DFT results

[PET-MAD, harmonic (on a structure that the potential relaxed and DFT didn't)] F5Hg4Na (Aem2, no. 39): lowest optical phonon at Γ (negative if imaginary) by a learned potential = -42 cm⁻¹, highest phonon at Γ without the LO shift by a learned potential = 425 cm⁻¹, lowest phonon among the waves that double the cell (negative if imaginary) by a learned potential = -44 cm⁻¹, most imaginary phonon (negative, or 0 if there is none) by a learned potential = -44 cm⁻¹, top of the phonon spectrum by a learned potential = 425 cm⁻¹
[HSE06] CaMgSe2 (P3m1, no. 156): calculated least direct gap = 2.90 eV, density = 3.41 g/cm³, energy above competing phases = 121 meV/atom
[r2SCAN] I6ReTl2 (Fm-3m, no. 225): density = 6.39 g/cm³, energy above competing phases = 15 meV/atom, cohesive energy = 2.51 eV/atom
[r2SCAN] LiBF4 (I41/amd): calculated band gap = 10.11 eV
[r2SCAN+rVV10] AlCLi (Pnma, no. 62): formation energy = -0.24 eV per atom
[r2SCAN+rVV10] NbO4RbTl2 (Imm2, no. 44): volume = 21.9 Å³ per atom
[r2SCAN] FeMn5Si2 (P4/mmm, no. 123): volume = 11.9 Å³ per atom
[PBE] MgCu2-type Ni2Sc: net magnetic moment = 0.00 μB per atom